[HSE06 hybrid DFT] tetragonal germania, substitutional Zn impurity at the Ge site, 1 in every 16 substituted (remark: doubtful: it includes the strain energy of another functional's geometry): substitution energy = 6.2 eV
[GGA-PBEsol] As₂Ga₄NP in I4̄2m, substitutional Ge impurity at the Ga site, 1 in every 16 substituted (remark: doubtful): substitution energy = 1.1 eV
[MACE-MPA-0 (machine-learned potential)] indium disilicate (In₂Si₂O₇) in C2/m, substitutional Hg impurity at the In site, 1 in every 6 substituted: substitution energy = 4.2 eV
[HSE06 hybrid DFT] Fe₃NiTi₄ in Pmmm, substitutional Ta impurity at the Ti site (next to 8 Fe), 1 in every 16 substituted: substitution energy = 0.6 eV